Computed values

Q: What does PBEsol give for the tantalum–oxygen complex (Ta$_\text{W}$–O$_\text{Se}$) in 2H-tungsten(IV) selenide (2H polytype, at the measured lattice, charge -1, Cs symmetry)?
A: The mean separation of the defect's oxygen atom from 2 neighbouring tungsten atoms is 2.064 Å.